Calculations on KTi2Sb2H in P4/mmm with r2SCAN+rVV10 yield a magnetization M of 0.0 μB per atom.
Calculations on orthorhombic LiI·H2O in Pmm2, No. 25 with vdW-DF3-opt2 yield a magnetization M of 0.0 μB per atom.
With r2SCAN, we obtain for cubic UO2(SO4) (uranyl sulphate) in I-43d, No. 220 a magnetization M of 0.0 μB per atom.
With r2SCAN, we obtain for rhombohedral RbCaRhH6 in R3m, No. 160 a magnetization M of 0.0 μB per atom.
Calculations on tetragonal CaGaN in P4/nmm, No. 129 with r2SCAN yield a magnetization M of 0.0 μB per atom.
Calculations on orthorhombic PdPtSe2 in Pmmm, No. 47 with r2SCAN yield a magnetization M of 0.0 μB per atom.
With LDA, we obtain for rhombohedral Zr2PCl2 in R-3m, No. 166 a magnetization M of 0.0 μB per atom.
Calculations on monoclinic BaCaNb4O8 in P2/c, No. 13 with r2SCAN yield a magnetization M of 0.0 μB per atom.
Calculations on rhombohedral MgSnO3 (magnesium metastannate) in R3c, No. 161 with r2SCAN+rVV10 yield a magnetization M of 0.0 μB per atom.
Calculations on orthorhombic MoPN in Pmn21, No. 31 with r2SCAN yield a magnetization M of 0.0 μB per atom.
Calculations on tetragonal SrAl2O4 (strontium monoaluminate) in I422, No. 97 with r2SCAN yield a magnetization M of 0.0 μB per atom.
With r2SCAN, we obtain for cubic Ti3WRu4 in Im-3m, No. 229 a magnetization M of 0.0 μB per atom.